DFT results

| formula | symmetry | case | theory | result |
|---|---|---|---|---|
| hexagonal GST | P-3m1 | - | DFT-LDA | volume per atom 28.8 Å³ per atom |
| BaLa<sub>3</sub>Ni<sub>2</sub>O<sub>8</sub> | Amm2 | - | PBE+U | formation enthalpy -2.86 eV per atom |
| FeGe<sub>3</sub>Tm | Pm-3m | - | DFT (PBE) | volume per atom 16.7 Å³ per atom |
| Al<sub>2</sub>O<sub>6</sub>SrZr | Imm2 | - | DFT (PBE) | unit cell dimension a 5.365 Å; unit cell dimension b 7.518 Å; unit-cell parameter c 5.269 Å; mass density 5.138 g/cm³; average nearest-neighbor distance ⟨d<sub>NN</sub>⟩ 1.974 Å; smallest first-neighbour distance of aluminum 1.854 Å |
| CaO<sub>2</sub>STi | P3m1 | - | DFT (PBE) | elastic stiffness constant C<sub>13</sub> 78.48 GPa; elastic stiffness constant C<sub>33</sub> 180.3 GPa; elastic stiffness constant C<sub>44</sub> 69.30 GPa; Poisson's ratio (Voigt–Reuss–Hill average) 0.329; polycrystalline longitudinal elastic wave velocity v<sub>l</sub> 6.930 km s⁻¹; polycrystalline transverse sound velocity 3.501 km s⁻¹ |
| F<sub>2</sub>H<sub>2</sub>LiSc | R3m | - | PBE+D3(BJ) | mass density 2.454 g/cm³; average nearest-neighbor distance ⟨d<sub>NN</sub>⟩ 2.063 Å; unit cell dimension a 3.559 Å; unit-cell parameter c 17.01 Å; ⟨d⟩ from the Sc site to its 8 NNs 2.086 Å |
| SnSi3CGe3 | Cm | -2.25% biaxial strain in the (001) plane, other dimensions held | GFN1-xTB (tight binding) | total energy per atom referenced to zero strain 14.18 meV/atom; mean biaxial stress (tension positive) -5.255 GPa |
| GePb<sub>7</sub> | P-43m | - | PW91 | average DOS within approximately ±0.2 eV of the Fermi level 0.284 states/eV per atom |